DFT results

r2SCAN run on 4H-SiC, Sc-F pair (ScSi–FC), 4H polytype, charge 0, on the C site with 4 Si at 1.89 Å and the Si site with 4 C at 1.89 to 1.90 Å, atom: F with 1 Si at 1.64 Å and 1 Sc at 2.01 Å, part of the defect finished: ground-state Bader charge of F = -0.91 e
r²SCAN on r²SCAN+rVV10 geometries run on bare rutile TiO2(110), F atom (in F4Mo; bonded to Mo, and to Ti of the surface) of reacted MoF6 (split into F4MoO (with O from the slab, on O and Ti) and 2 × F (on Ti)), coverage 0.87 per nm² (remark: other products may be lower) finished: Bader charge on F in the ground state = -0.69 e, QTAIM charge of F in the presence of the core hole, including the hole's charge = 0.00 e, increase in the adsorbate's Bader electron population with the core hole (an overestimate of the charge transfer) = 0.28
r²SCAN on r²SCAN+rVV10 geometries run on amorphous Al2O3 with 7.2 F per nm², F atom (bonded to C; F-C 1.30 Å; one of 4 alike) of intact adsorbed hexafluorobutadiene, coverage 0.90 per nm² (remark: one small patch, and a learned potential made the glass; the surface is metastable, as it has a lower form) finished: Bader charge on F in the ground state = -0.65 e, QTAIM charge of F in the presence of the core hole, including the hole's charge = 0.07 e, increase in the adsorbate's Bader electron population with the core hole (an overestimate of the charge transfer) = 0.05, initial-state F 1s CLS range over like atoms (max − min) = 0.40 eV
r²SCAN on r²SCAN+rVV10 geometries run on clean monoclinic HfO2(001) surface, F atom (bonded to B) of intact adsorbed BF3, θ = 0.95 nm⁻² (remark: the surface is metastable, as it has a lower form; partly dissociated, with a bond stretched by over 18%; at best metastable, as a reacted form is lower; a bond of the surface opens) finished: Bader charge on F in the ground state = -0.82 e, QTAIM charge of F in the presence of the core hole, including the hole's charge = 0.02 e, increase in the adsorbate's Bader electron population with the core hole (an overestimate of the charge transfer) = 0.16